DFT results

Crystal; Space group; Case; Method; Remark; Result
CdZnSe2; #122; neutral Cd-on-Zn antisite defect, 32-atom supercell, referenced to the pure elements; DFT (r2SCAN); -; defect formation energy 0.3 eV
Sc2AgGa; #123; (1 1 0) slab, 11.7 Å thick; SOGGA; -; work function 3.7 eV
MgZr6Sn; #187; Ta atom occupying a Zr lattice site (site 1 of 2), 1 of 18 replaced; vdW-DF-C09; -; density of states within about 0.4 eV of the Fermi level 0.889 states/eV per atom
MnAlB; #10; -; hybrid DFT (HSE06); -; volume 11 Å³ per atom
SrMg2PtGe; #107; neutral Ge vacancy, 25-atom supercell, referenced to the pure elements; hybrid DFT (HSE06); doubtful: it includes the strain energy of another functional's geometry; defect formation energy 1.4 eV
zircon-type LuVO4; I41/amd; Sr substituting for Lu, 1 in 6; DFT-PBEsol; doubtful: the moment doesn't fit the electron count, so bands are partly filled on this k-mesh; "net spin moment of the cell 0.659 μB; largest spin moment on one atom 0.052 μB"
Ba2ZnNSb; #11; -; hybrid DFT (HSE06); -; "density 5.492 g/cm³; mean distance to the nearest neighbour 2.394 Å; lattice constant a 7.391 Å; lattice constant b 4.370 Å; lattice constant c 9.415 Å; β of the conventional cell 108.9 °"
V2O5; #14; N atom occupying an O lattice site (site 3 of 3), 5% N doping; rVV10; -; "lattice constant a 5.120 Å; lattice constant b 5.546 Å; lattice constant c 8.052 Å; mean distance from the doped site to its 2 nearest neighbours 1.818 Å; change in volume per atom 1.806 %"